Calculations on dissolved Pt in Nb2N (P-31m) (rich limits set by the pure elements or spontaneous vacancies, ignoring other compounds) with optB86b-vdW on r2SCAN geometries (remark: the same calculation in r2SCAN missed its lab check) yield an equilibrium activation energy for diffusion by the Nb vacancy mechanism, relative to its most stable site (Nb-rich limit) of 5.83 eV and a N-rich equilibrium activation enthalpy of diffusion via V_Nb, with its most stable site as the zero of energy of 4.25 eV.

With optB86b-vdW on r2SCAN geometries, we obtain for germanium impurity atoms dissolved in NbN (P-6m2, hexagonal) (chemical potentials bounded by the elemental phases or spontaneous vacancy formation, competing compounds not considered) (remark: the same calculation in r2SCAN missed its lab check) an equilibrium activation energy for diffusion by the Nb vacancy mechanism, relative to its most stable site (Nb-rich limit) of 6.60 eV and a N-rich equilibrium activation enthalpy of diffusion via V_Nb, with its most stable site as the zero of energy of 3.25 eV.

With PBEsol on r2SCAN geometries, we obtain for dissolved Hf in NbSi2 (P6222) (rich limits set by the pure elements or spontaneous vacancies, ignoring other compounds) (remark: the same calculation in r2SCAN missed its lab check; this route is in doubt) an equilibrium activation energy for diffusion by the Nb vacancy mechanism, relative to its most stable site (Nb-rich limit) of 8.67 eV and a Si-rich equilibrium activation enthalpy of diffusion via V_Nb, with its most stable site as the zero of energy of 6.70 eV.